HSE06-D3(BJ)//r²SCAN+rVV10 predicts that the etch step (*Ge)2(*GeH)SiF + HF(g) + H2O(g) → (*Ge)(*GeH)SiF2 + *GeH + H2O(g) (HF breaking the Si-Ge back bond, with H2O as the proton's relay; Ge in place of three of the site's Si neighbours) on silicon (100)-(2×1) with a single hydrogen on each dimer atom (1.18 nm² cell) (remark: r2SCAN+rVV10 missed its lab check on barriers; a higher saddle may lie on the way; the saddle covers only a later part of the step) has an energy barrier from the adsorbed state of 1.20 eV and a ΔE_TS (relative to the separated reactants) of 0.42 eV. r²SCAN+rVV10 predicts that the reaction O-MoCl4* + H2 → O-MoHCl3* + HCl (co-reactant's ligand exchange; following O-H* + MoCl5 → O-MoCl4* + HCl; the grafted Mo is bonded to one O of the surface) on OH-terminated α-cristobalite SiO₂(101), 4.9 single SiOH/nm² (1.63 nm² cell) (remark: this method missed its lab check on barriers) has an energy barrier measured from the adsorbed state of 0.91 eV, an energy of the transition state above the separated reactants of 0.84 eV, a reverse barrier from the adsorbed products of 0.28 eV and an energetic span δE, max(E_j − E_i) with state j after state i, desorption included of 0.99 eV.